Simulation summary

Calculations on monoclinic NbW3S4Se4 (Pm, #6) with GFN1-xTB (tight binding) yield an electronic density of states near the Fermi level (within about 0.4 eV) of 0.330 states/eV per atom, a shear modulus (VRH average) of 30.35 GPa, a Hill-averaged Young's modulus of 77.25 GPa and a ν (Hill average) of 0.273.

With PET-OMat-S (machine-learned potential), we obtain for trigonal ordered Ga0.5Al0.5As (P3m1, #156) a volume per atom of 24 Å³ per atom.

With GGA-PBEsol, we obtain for Fe3GaN (Pm-3m) (remark: doubtful) an electronic density of states near the Fermi level (within about 0.2 eV) of 1.037 states/eV per atom.

With GGA-PBE, we obtain for a nanosheet of In2Sb2Se3Te3 a calculated band gap of 0.0 eV.